{"compound": "zinc titanium nitride", "space_group": "Pna2₁, #33", "method": "the study of doping limits (r2SCAN, against HSE06's band edges)", "p-type doping limit above the VBM [eV]": 1.55, "depth of the n-type pinning level below the bottom of the conduction band [eV]": 0.91}
{"compound": "SrCu2Si", "space_group": "Cmcm", "system": "(100) surface", "method": "DFT (r2SCAN)", "surface formation energy [J/m²]": 1.00}
{"compound": "gadolinium hafnate", "space_group": "Fd3̄m, #227", "method": "DFT (r2SCAN)", "calculated density [g cm⁻³]": 8.90, "signed distance to the hull of all other phases (positive above) [meV atom⁻¹]": -1, "cohesion energy [eV/atom]": 7.49}
{"compound": "AlNi₇", "space_group": "Fm3̄m, #225", "method": "DFT (r2SCAN)", "shear modulus [GPa]": 98, "elastic modulus [GPa]": 252}